SnCl4 adsorbed on SiOCH, modeled as methylated amorphous SiO$_{2}$ with 2.8 Si-CH$_{3}$ and 1.4 OH per nm² (10 Pa gas pressure, 1.45 nm² cell) was studied in transition-state theory on optB88-vdW//r2SCAN+rVV10 (remark: not checked against measurements; one patch of a glass that a learned potential made; the slab may have a lower form), where its log10 θ$_{eq}$ of the intact molecule at 250 °C, neglecting reactions equals -7.4.